Simulation summary

Task: estimate the HSE06 on r2SCAN geometries result for an O atom (bonded to 2 In and 1 Zn at 1.93 to 2.06 Å) in a-InGaZnO<sub>4</sub> model prepared by cooling at 3 K/ps (defect-free, quenched sample 1) (remark: such values missed their lab check; a learned potential made the glass).
Answer: quadrupole coupling C_Q of ¹⁷O 5.28 MHz